{"compound": "reactant complex of the gas-phase abstraction Pt(CH3)3Cp + H → Pt(CH2)(CH3)2Cp + H2", "system": "spin-1/2 state", "method": "r²SCAN-D4//ωB97X-D3(BJ)", "remark": "not checked against measurements", "enthalpy at 298 K relative to the separated reactants [kJ/mol]": -0.4}
{"compound": "reactant adduct of the vapor-phase abstraction step InF3 + CH3 → InF2 + CH3F", "system": "spin-1/2 state", "method": "r²SCAN-D4//ωB97X-D3(BJ)", "remark": "not checked against measurements", "enthalpy at 298 K relative to the separated reactants [kJ/mol]": -57.2}
{"compound": "product-side complex in the gas-phase protolytic ligand exchange WF6 + H2O2 → W(OOH)F5 + HF", "system": "multiplicity = 1", "method": "PW6B95-D3(BJ)//ωB97X-D3(BJ)", "remark": "not checked against measurements", "enthalpy at 298 K relative to the separated reactants [kJ/mol]": -17.6}
{"compound": "product complex for the gas-phase ligand-exchange reaction PtCl2(CO)2 + AlH3 → PtHCl(CO)2 + AlH2Cl", "system": "multiplicity = 1", "method": "PBE0-D3(BJ)//ωB97X-D3(BJ)", "remark": "not checked against measurements", "enthalpy at 298 K relative to the separated reactants [kJ/mol]": -174.6}
{"compound": "prereaction complex for gas-phase formation of Rh(NH2NH)(PF3)2 and HCl from RhCl(PF3)2 and N2H4 by protonolysis", "system": "multiplicity = 1", "method": "ωB97M-V//ωB97X-D3(BJ)", "remark": "not checked against measurements", "enthalpy at 298 K relative to the separated reactants [kJ/mol]": -158.1}
{"compound": "ligand-transfer intermediate in the gas-phase reaction NbCl5 + Al(C2H5)3 → Nb(C2H5)Cl4 + Al(C2H5)2Cl", "system": "singlet, both breaking and forming bonds present", "method": "ωB97M-V//ωB97X-D3(BJ)", "remark": "not checked against measurements", "enthalpy at 298 K relative to the separated reactants [kJ/mol]": -83.0}
{"compound": "reactant adduct of the vapor-phase abstraction step IrH(CO)4 + OH → Ir(CO)4 + H2O", "system": "spin-1/2 state", "method": "PW6B95-D3(BJ)//ωB97X-D3(BJ)", "remark": "not checked against measurements; strong spin-orbit coupling is left out", "enthalpy at 298 K relative to the separated reactants [kJ/mol]": -45.6}
{"compound": "intermediate of the gas-phase ligand exchange Nb((CH3)3CN)(N(CH3)2)3 + AlH3 → NbH((CH3)3CN)(N(CH3)2)2 + AlH2(N(CH3)2)", "system": "singlet, both breaking and forming bonds present", "method": "PBE0-D3(BJ)//ωB97X-D3(BJ)", "remark": "not checked against measurements", "enthalpy at 298 K relative to the separated reactants [kJ/mol]": -166.6}
{"compound": "the product complex of the gas-phase reaction Si(CH3)3(N(CH3)2) + HOSiH2OSiH2OH → Si(CH3)3(OSiH2OSiH2OH) + HN(CH3)2", "system": "singlet; second reactant: a molecular model of a pair of neighbouring silanols; surface modeled: silica", "method": "ωB97M-V//ωB97X-D3(BJ)", "remark": "not checked against measurements", "enthalpy at 298 K relative to the separated reactants [kJ/mol]": -123.1}
{"compound": "ligand-transfer intermediate in the gas-phase reaction RhCl(CO)2 + Zn(C2H5)2 → Rh(C2H5)(CO)2 + Zn(C2H5)Cl", "system": "singlet, both breaking and forming bonds present", "method": "PBE0-D3(BJ)//ωB97X-D3(BJ)", "remark": "not checked against measurements", "enthalpy at 298 K relative to the separated reactants [kJ/mol]": -158.6}
{"compound": "product complex of the gas-phase ligand exchange Rh(acac)(cod) + SiH2Cl2 → Rh(cod)Cl + SiH2ClOC(CH3)(CHC(CH3)(O))", "system": "singlet; acac: acetylacetonate, cod: 1,5-cyclooctadiene", "method": "ωB97M-V//ωB97X-D3(BJ)", "remark": "not checked against measurements", "enthalpy at 298 K relative to the separated reactants [kJ/mol]": -46.1}
{"compound": "an intermediate of the gas-phase ligand exchange RuOF4 + AlCl3 → RuOClF3 + AlCl2F", "system": "singlet, with both the old and the new bonds", "method": "PW6B95-D3(BJ)//ωB97X-D3(BJ)", "remark": "not checked against measurements", "enthalpy at 298 K relative to the separated reactants [kJ/mol]": -120.4}
{"compound": "reactant complex of the gas-phase reaction CoCp(CO) + Si(OH)2(OSiH3)2 → CoH(OSi(OH)(OSiH3)2)Cp(CO)", "system": "triplet; second reactant: a molecular model of a geminal silanol; surface modeled: silica", "method": "ωB97M-V//ωB97X-D3(BJ)", "remark": "not checked against measurements", "enthalpy at 298 K relative to the separated reactants [kJ/mol]": -44.2}
{"compound": "exit-channel complex of the gas-phase Si(OCH3)3(CH2CH2CH3) + Si(O)(OSiH3)3 → Si(OCH2)(OCH3)2(CH2CH2CH3) + Si(OH)(OSiH3)3 reaction", "system": "doublet; second reactant: a molecular model of a non-bridging oxygen, which is an Si-O radical; surface modeled: silica", "method": "r²SCAN-D4//ωB97X-D3(BJ)", "remark": "not checked against measurements", "enthalpy at 298 K relative to the separated reactants [kJ/mol]": -150.4}
{"compound": "association complex formed by MoO2Cl2 and AlH(CH3)2 in the gas phase before they exchange ligands to yield MoH(O)2Cl and Al(CH3)2Cl", "system": "multiplicity = 1", "method": "PW6B95-D3(BJ)//ωB97X-D3(BJ)", "remark": "not checked against measurements", "enthalpy at 298 K relative to the separated reactants [kJ/mol]": -84.7}
{"compound": "an intermediate of the gas-phase reaction HfCpCl3 + HOSiH2OSiH2OH → Hf(OSiH2OSiH2OH)Cl3 + CpH", "system": "singlet, whose only reacting bonds are the old Hf-C and the old H-O and the new Hf-O and the new H-C; path: direct proton transfer from the second OH; second reactant: a molecular model of a pair of neighbouring silanols; surface modeled: silica", "method": "PBE0-D3(BJ)//ωB97X-D3(BJ)", "remark": "not checked against measurements", "enthalpy at 298 K relative to the separated reactants [kJ/mol]": -67.5}
{"compound": "pre-reactive complex in the gas-phase reaction of MoOF4 with Si(OH)2(OSiH3)2 to form MoO(OSi(OH)(OSiH3)2)F3 and HF", "system": "singlet; second reactant: a molecular model of a geminal silanol; surface modeled: silica", "method": "ωB97M-V//ωB97X-D3(BJ)", "remark": "not checked against measurements", "enthalpy at 298 K relative to the separated reactants [kJ/mol]": -76.0}
{"compound": "ligand-transfer intermediate in the gas-phase reaction BBr3 + AlH3 → BHBr2 + AlH2Br", "system": "singlet, both breaking and forming bonds present", "method": "r²SCAN-D4//ωB97X-D3(BJ)", "remark": "not checked against measurements", "enthalpy at 298 K relative to the separated reactants [kJ/mol]": -117.0}
{"compound": "the product complex of the gas-phase abstraction VCl4 + SiH3 → VCl3 + SiH3Cl", "system": "triplet", "method": "PBE0-D3(BJ)//ωB97X-D3(BJ)", "remark": "not checked against measurements", "enthalpy at 298 K relative to the separated reactants [kJ/mol]": -231.8}
{"compound": "the reactant complex of the gas-phase reaction Si(OCH3)3(CH2CH2CH3) + Si(OH)2(OSiH3)2 → Si(OCH3)2(CH2CH2CH3)(OSi(OH)(OSiH3)2) + CH3OH", "system": "singlet; second reactant: a molecular model of a geminal silanol; surface modeled: silica", "method": "PW6B95-D3(BJ)//ωB97X-D3(BJ)", "remark": "not checked against measurements", "enthalpy at 298 K relative to the separated reactants [kJ/mol]": -53.4}
{"compound": "association complex formed by ScBr3 and Al(CH3)3 in the gas phase before they exchange ligands to yield Sc(CH3)Br2 and Al(CH3)2Br", "system": "multiplicity = 1", "method": "ωB97M-V//ωB97X-D3(BJ)", "remark": "not checked against measurements", "enthalpy at 298 K relative to the separated reactants [kJ/mol]": -81.6}
{"compound": "reactant complex of the gas-phase protolysis Ni(acac)2 + N2H4 → Ni(NH2NH)(acac) + Hacac", "system": "triplet; Hacac: acetylacetone (enol), acac: acetylacetonate", "method": "PBE0-D3(BJ)//ωB97X-D3(BJ)", "remark": "not checked against measurements; a ground state's spin is unsure", "enthalpy at 298 K relative to the separated reactants [kJ/mol]": -81.0}
{"compound": "product complex for the gas-phase ligand-exchange reaction Pt(CH2CHCH2)2 + Al(CH3)3 → Pt(CH2CHCH2)(CH3) + Al(CH2CHCH2)(CH3)2", "system": "multiplicity = 1", "method": "PBE0-D3(BJ)//ωB97X-D3(BJ)", "remark": "not checked against measurements", "enthalpy at 298 K relative to the separated reactants [kJ/mol]": -62.5}
{"compound": "product complex for the gas-phase silylation reaction ZrF4 + Si2H6 → Zr(SiH3)F3 + SiH3F", "system": "multiplicity = 1", "method": "PBE0-D3(BJ)//ωB97X-D3(BJ)", "remark": "not checked against measurements", "enthalpy at 298 K relative to the separated reactants [kJ/mol]": 69.7}